DFT results

PBEsol run on Rb2PbSn2Se4 (C2/m) finished: atomic volume = 31.8 Å³ per atom
MACE-MPA-0 (machine-learned potential) run on TaWCr2 (Fm-3m, #225) finished: lowest ω_opt(Γ) (< 0 if imaginary) = 144.0 cm⁻¹
HSE12s run on La2Ir4InGa3 (P-4m2, #115) finished: average DOS within approximately ±0.4 eV of the Fermi level = 0.368 states/eV per atom, Hill-averaged shear modulus GH = 39.34 GPa, isotropic Young's modulus in the Voigt–Reuss–Hill (VRH) scheme = 108.0 GPa, second-order elastic constant C11 = 200.0 GPa, second-order elastic constant C12 = 98.92 GPa, second-order elastic constant C13 = 116.0 GPa
r2SCAN+rVV10 run on PdSe2 (P2_1/c, #14), Te_Se center, 12.5% Te finished: lattice constant a = 4.227 Å, cell length b = 5.780 Å, c-axis length = 5.942 Å, doped-site bond distance d_avg, averaged over the 3 nearest neighbours = 2.574 Å, atomic volume change ΔΩ/Ω0 = 2.929 %
PBEsol run on Pd13Pt2Au18 (C2, #5), far pair finished: shortest Pt–Pt distance = 5.375 Å
PBEsol run on ScRu2P2 (I4/mmm), (100) surface, 6.0 Å film finished: E_surf = 2.20 J/m2
SevenNet-0+D3(BJ) (machine-learned potential) run on Ba2Sr2Zn3F14 (P3, #143) finished: atomic volume = 14.8 Å³ per atom
r2SCAN+rVV10 run on SnSb2Te4 (R-3m, #166), Ti_Sn center, 1 in 4 finished: largest atomic spin magnetic moment = 1.477 μ_B
PBEsol run on TaPt2 (Immm) finished: formation enthalpy = -0.77 eV per atom
optB86b-vdW run on Li2InAlSe4 (I-42m, #121), Pb_In center, 1 in 4 (remark: doubtful) finished: total magnetic moment per cell = 0.022 μ_B, largest atomic spin magnetic moment = 0.003 μ_B
HSE06 run on SrMoF6 (R-3, #148) finished: average DOS within approximately ±0.4 eV of the Fermi level = 0.000 states/eV per atom, largest atomic spin magnetic moment = 1.288 μ_B
HLE17 run on (101)-oriented ZrTaC2 surface (P4/nmm, #129), 9.1 Å film (remark: doubtful: the run may have ended in a false, metastable or unconverged electronic or spin state) finished: work function = 4.25 eV
r2SCAN+SOC run on Ta3NbMo4 (P4/mmm, #123), Ti_Nb center, 1 in 4 finished: average DOS within approximately ±0.4 eV of the Fermi level = 0.782 states/eV per atom
PBEsol run on CuPt4Pd3 (Fmmm, #69) finished: average DOS within approximately ±0.4 eV of the Fermi level = 1.232 states/eV per atom
LDA run on (11-20)-oriented IrCo3Ni2 surface (P3m1, #156), 6.4 Å film (remark: doubtful: it includes the strain energy of another functional's geometry) finished: E_surf = 3.29 J/m2
GW (G₀W₀@r2SCAN) run on Cs2NaLi3As2 (Pm, #6) finished: computed widest band gap in the vicinity of the Fermi level = 1.213 eV, computed energy gap between occupied and unoccupied states = 1.213 eV